transition-state theory on rev-vdW-DF2//r2SCAN+rVV10 gives the etch step (*O)2(*S)SiF + H2O(g) → (*O)(*S)SiF(OH) + *OH (H2O breaking the Si-O back bond; S in place of one of the site's O neighbours) on α-cristobalite SiO2(101) with 4.9 single silanols per nm² (1.63 nm² cell) (remark: r2SCAN+rVV10 missed its lab check on barriers) a log10 of the reaction rate per free site (s⁻¹) from the gas at 1 Torr and 25 °C of -17.7, a log10 of the reaction rate per free site (s⁻¹) from the gas at 1 Torr and 250 °C of -9.3, a log10 of the reaction rate per free site (s⁻¹) from the gas at 1 Torr and 600 °C of -4.8, a log10 of the first-order rate constant in s⁻¹ for reaction of the adsorbed reactant at 25 °C of -16.5, a log10 of the first-order rate constant in s⁻¹ for reaction of the adsorbed reactant at 250 °C of -4.4 and a log10 of the first-order rate constant in s⁻¹ for reaction of the adsorbed reactant at 600 °C of 2.0. transition-state theory on r2SCAN+rVV10 predicts that the etch step (*Si)SiBr3 + HCl(g) → *SiH + SiBr3Cl(g) (HCl breaking the last Si-Si back bond) on Si(111) with a single hydrogen atom chemisorbed on each first-layer silicon atom (cell area 1.15 nm²) (remark: this method missed its lab check on barriers) has a log10 of the reaction rate per free site in s⁻¹ from the gas phase at 1 Torr and 25 °C of -30.1, a log10 of the reaction rate per free site in s⁻¹ from the gas phase at 1 Torr and 250 °C of -16.0, a log10 of the reaction rate per free site in s⁻¹ from the gas phase at 1 Torr and 600 °C of -8.3, a base-10 logarithm of the first-order rate constant in s⁻¹ for reaction of the adsorbed reactant at 25 °C of -24.4 and a base-10 logarithm of the first-order rate constant in s⁻¹ for reaction of the adsorbed reactant at 250 °C of -9.0.